First-principles data

WSe2, recoiling Se atom, 2H polytype, bonded to 3 W, 168-atom cell at 0 K, at r2SCAN+rVV10's lattice, kicked about 3° off [11-20], 47° from pointing at a bonded neighbour, on a line that passes 0.2 Å from the Se atom 3.3 Å ahead, one trajectory after a recoil of 29.7 eV by PBEsol on r2SCAN geometries (remark: not checked against measurements) => maximum potential energy along the trajectory relative to the perfect crystal 21.77 eV